Simulation summary

TiO2-B
functional: r2SCAN, of the electrons alone, at long wavelengths
refractive index (RI): 2.352
birefringence δ: 0.057
lab value: TiO2 (phase not stated): refractive index = 2.71 (average index); TiO2 (rutile, P42/mnm): size of the birefringence = 0.29 (at 589 nm, uniaxial positive)

Ba2Bi4GeS10 [No. 135]
functional: r2SCAN, of the electrons alone, at long wavelengths
refractive index (RI): 2.725
birefringence δ: 0.105

KI5O12 [No. 5]
functional: r2SCAN, of the electrons alone, at long wavelengths
refractive index (RI): 1.969
birefringence δ: 0.303

TlAgHfTe3 [No. 11]
functional: r2SCAN, of the electrons alone, at long wavelengths
refractive index (RI): 3.418
birefringence δ: 0.611

LiPbCl3 [R3c]
functional: r2SCAN, of the electrons alone, at long wavelengths
refractive index (RI): 1.920
birefringence δ: 0.029

CaLuReO6 [No. 3]
functional: r2SCAN, of the electrons alone, at long wavelengths
refractive index (RI): 1.833
birefringence δ: 0.059

Na7(HPO4)2(PO4) [No. 31]
functional: r2SCAN, of the electrons alone, at long wavelengths
refractive index (RI): 1.461
birefringence δ: 0.036

Cs2AgCl [R-3m]
functional: r2SCAN, of the electrons alone
refractive index (RI): 1.860
birefringence δ: 0.136

elpasolite K2LiAlF6
functional: r2SCAN, of the electrons alone, at long wavelengths
refractive index (RI): 1.420
birefringence δ: 0.000
lab value: K2LiAlF6 (phase not stated): refractive index = 1.391 (at 589 nm, middle principal value)

KPd2O3 [No. 166]
functional: r2SCAN, of the electrons alone, at long wavelengths
refractive index (RI): 2.381
birefringence δ: 0.997

BaMg(O2)2 [I41/amd]
functional: r2SCAN, of the electrons alone, at long wavelengths
refractive index (RI): 1.825
birefringence δ: 0.001

SrCaNF [No. 160]
functional: r2SCAN, of the electrons alone, at long wavelengths
refractive index (RI): 2.037
birefringence δ: 0.188

CsNbMoO6 [No. 76]
functional: r2SCAN, of the electrons alone, at long wavelengths
refractive index (RI): 2.152
birefringence δ: 0.124

LiAg2GaF6 [No. 225]
functional: r2SCAN, of the electrons alone, at long wavelengths
refractive index (RI): 1.640
birefringence δ: 0.000

RbHClF [No. 160]
functional: r2SCAN, of the electrons alone, at long wavelengths
refractive index (RI): 1.374
birefringence δ: 0.052

RaSrHf2O6 [Cmmm]
functional: r2SCAN, of the electrons alone, at long wavelengths
refractive index (RI): 2.061
birefringence δ: 0.011